First-principles data

formula & case & functional & remark & result \\
\hline
gas-phase reaction SiH2Me2 → SiHMe2 + H & - & PBE0-D3(BJ) & - & r(Si-H), leaving ligand, reactant geometry 1.491 Å; cumulative Wiberg-Mayer bond order of the leaving ligand to the remaining fragment 0.94; relaxed force constant of the dissociating bond 275 N/m; q_Bader(LG), reactant (LG = leaving group) -0.69 e; De to unrelaxed fragments 389 kJ/mol \\
pristine TiN(100) & reaction C6H6N* + H2 → aniline + H* at a full inhibitor layer of aniline (bound by aniline → C6H6N* + ½ H2; 4.5 per nm²), in-plane cell area 1.78 nm² & r2SCAN+rVV10 & - & Bader partial charge on the reacting Ti atom in the transition-state structure 1.96 e; Bader partial charge on the reacting N atom in the transition-state structure -1.24 e \\
H adsorbed on clean Ir(111), coverage 11.8 nm⁻² & reaction H(g) → H(surface), 0.76 nm² slab cell & rev-vdW-DF2//r2SCAN+rVV10 & r2SCAN+rVV10 missed its lab check & average reaction energy from zero to this coverage -2.83 eV \\
pristine AlN(10-10) & surface Al atom (bonded to 3 N, and to Cl of the adsorbate; level with the adsorbate-free surface's top heavy atom) beside reacted MoO2Cl2 (split into ClMoO2 (on Al and N) and Cl (on Al)), coverage 1.08 × 10¹⁴ cm⁻² & r2SCAN ΔSCF on r2SCAN+rVV10 geometries & its lab check passed, but had no case like this; other products may be lower & EB(Al 2p3/2) − EB(substrate Al 2p3/2) 0.74 eV; initial-state Al 2p3/2 chemical shift referenced to the substrate signal 0.64 eV; Al 2p3/2 final-state shift vs. the substrate line 0.10 eV \\
WHOF₃ on the (110) surface of tungsten & - & r2SCAN+rVV10//rev-vdW-DF2 & the same calculation in rev-vdW-DF2 missed its lab check; some starts fell apart, so it may be short-lived & formation energy relative to W(s), HF(g), H₂O(g) and H₂(g) -4.82 eV \\
amorphous 2:1:1 indium-gallium-zinc oxide & Zn atom (neighbours O at 1.90, 1.91, 2.05 and 2.31 Å; nearest metal Ga at 3.21 Å; 3.06 Å from the defect) at an O vacancy (charge +2; the missing O was bonded to 3 In and 1 Zn; nearest metals In at 2.1 Å, In at 2.4 Å, Zn at 2.5 Å, In at 2.8 Å and Zn at 3.1 Å) & r2SCAN ΔSCF & not checked against measurements; a learned potential made the glass; includes a lasting rearrangement of the glass; without the cell's charged background, about 0.2 eV higher per unit of positive charge & Zn 2p core-level shift (CLS) from the mean Zn binding energy in the pristine film 0.12 eV \\
Ge(110), with one H on each top Ge atom & etch step (*Ge)(*GeH)GeF2 + HCl(g) → (*Ge)GeClF2 + *GeH2 (HCl breaking the Ge-Ge chain bond; once the site has reacted with 1 HF), 1.36 nm² cell & transition-state theory on rev-vdW-DF2//r2SCAN+rVV10 & r2SCAN+rVV10 missed its lab check on barriers & log10(r/s⁻¹) for barrier crossing per vacant site from the gas at 1 Torr and 25 °C -15.9; log10(r/s⁻¹) for barrier crossing per vacant site from the gas at 1 Torr and 250 °C -7.9; log10(r/s⁻¹) for barrier crossing per vacant site from the gas at 1 Torr and 600 °C -3.5; log10 of the elementary-step rate constant in s⁻¹ from the adsorbed state at T = 25 °C -10.3; log10 of the elementary-step rate constant in s⁻¹ from the adsorbed state at T = 250 °C -0.7; log10 of the elementary-step rate constant in s⁻¹ from the adsorbed state at T = 600 °C 4.5 \\
bare germanium (001) wafer surface, 2×1 reconstructed & reaction PH3(g) → PH2* + H* (dissociative adsorption; PH2 goes to the Ge atom and H to the Sn atom) at neighbouring atoms of two dimers in one row (bare Ge and bare Sn), in-plane supercell area 2.56 nm² & rev-vdW-DF2//r2SCAN+rVV10 & r2SCAN+rVV10 missed its lab check on barriers & activation barrier relative to the adsorbed state 0.84 eV; apparent activation energy (TS relative to the separated reactants) 0.03 eV; reverse barrier 0.66 eV \\